Simulation summary

ωB97M-V//ωB97X-D3(BJ) run on gas-phase dissociative electron attachment e⁻ + AsHPh → AsH⁻ + Ph (remark: not checked against measurements) finished: thermochemical reaction threshold ΔE(0 K) = 2.05 eV
ωB97X-D3(BJ) run on gaseous MoCp2H2⁻, doublet, anion of: bis(cyclopentadienyl)dihydridomolybdenum (remark: the ion is at best metastable) finished: Hirshfeld charge q(Mo) = 0.32 e, least positive Hirshfeld charge on one cyclopentadienyl ligand = -0.55 e, most positive Hirshfeld charge on one cyclopentadienyl ligand = -0.43 e, partial charge (Hirshfeld) per terminal H on the central Mo = -0.17 e, Hirshfeld spin on Mo = 0.67, lowest Hirshfeld spin population on one cyclopentadienyl ligand = 0.08
CCSD(T)//PBE0-D3(BJ) run on gas-phase reaction AlEtCl2 → AlEtCl + Cl (remark: not checked against measurements) finished: DH_298 (bond dissociation enthalpy) = 493.0 kJ/mol
ωB97M-V//ωB97X-D3(BJ) run on gaseous AsH, name: arsenic monohydride finished: contribution of arsenic 4p atomic orbitals to the molecular orbital holding the excess electron in the relaxed anion = 98 %, r_rms (added-electron orbital, anion at its optimized geometry) = 1.9 Å